First-principles data

According to transition-state theory on r2SCAN+rVV10, the reaction nPrCOOH → C4H7O2* + H* (by O-H scission, opening one of the surface's Si-N bonds; nPrCOOH = butanoic acid) on amorphous Si3N4 with surface densities of 4.3 NH2 and 4.3 NH per nm² (1.16 nm² supercell, gas pressure 10 Pa) (remark: this method missed its lab check on sticking probabilities; its edge-sharing tetrahedra may be unusually reactive; one patch of a glass that a learned potential made; the slab has a lower form; with estimated vibrations) has a lg(A/s⁻¹) for the forward reaction of the adsorbed reactant, T = 250 °C of 13.1 and a log10 of the forward rate constant from the adsorbed state (s⁻¹) at 250 °C of 9.4.
At the transition-state theory on r2SCAN+rVV10 level, the reaction PhCOOH → C7H5O2* + H* (by C-H scission; PhCOOH = benzoic acid) on clean Ru(0001) (1.01 nm² supercell, gas pressure 10 Pa) (remark: this method missed its lab check on sticking probabilities; with estimated vibrations) shows a lg(A/s⁻¹) for the forward reaction of the adsorbed reactant, T = 250 °C of 12.9 and a log10 of the forward rate constant from the adsorbed state (s⁻¹) at 250 °C of 6.0.
At the transition-state theory on r2SCAN+rVV10 level, the reaction O-H* + HfCp(OMe)3 → O-Hf(OMe)3* + CpH (HfCp(OMe)3 = (cyclopentadienyl)trimethoxohafnium) on a-SiO2 (4.1 OH/nm²) (1.45 nm² supercell, gas pressure 10 Pa) (remark: this method missed its lab check on sticking probabilities; one patch of a glass that a learned potential made; the adsorbed and transition states count from slightly different forms of the surface; the reference surface relaxed to a lower form; the slab has a lower form; with estimated vibrations) shows a lg(A/s⁻¹) for the forward reaction of the adsorbed reactant, T = 250 °C of 12.6 and a log10 of the forward rate constant from the adsorbed state (s⁻¹) at 250 °C of 2.8.
At the transition-state theory on r2SCAN+rVV10 level, the reaction [C2H5O]* + Hf(OtBu)4 → OtBu* + [C2H5O]Hf(OtBu)3 (Hf(OtBu)4 = tetrakis(tert-butoxo)hafnium) at a full inhibitor layer of ethanol (bound by EtOH → C2H5O* + ½ H2; 6.7 per nm²) on bare W(110) (1.48 nm² cell, gas at 10 Pa) (remark: not checked against measurements; from a constrained structure, not a true saddle; with estimated vibrations) shows a lg(A/s⁻¹) for the forward reaction of the adsorbed reactant, T = 250 °C of 9.7 and a log10 of the forward rate constant from the adsorbed state (s⁻¹) at 250 °C of -39.5.
At the transition-state theory on r2SCAN+rVV10 level, the reaction MoCl5 → MoCl4* + Cl* at a full inhibitor layer of aniline (bound by aniline + OH* → C6H6N* + H2O; 4.2 per nm²) on amorphous HfO2 with 6.7 OH per nm² (1.19 nm² cell, gas at 10 Pa) (remark: not checked against measurements; an unconfirmed saddle; one patch of a glass that a learned potential made; the adsorbed precursor is ionized, so this holds only at about one per cell; with estimated vibrations) shows a lg(A/s⁻¹) for the forward reaction of the adsorbed reactant, T = 400 °C of 10.7 and a log10 of the forward rate constant from the adsorbed state (s⁻¹) at 400 °C of -2.0.
At the transition-state theory on r2SCAN+rVV10 level, the reaction H2 → H* + H* (with one H going to the surface's N) on bare (100) face of TiN (1.16 nm² supercell, gas pressure 10 Pa) (remark: this method missed its lab check on barriers; with estimated vibrations) shows a lg(A/s⁻¹) for the forward reaction of the adsorbed reactant, T = 250 °C of 12.2 and a log10 of the forward rate constant from the adsorbed state (s⁻¹) at 250 °C of 5.1.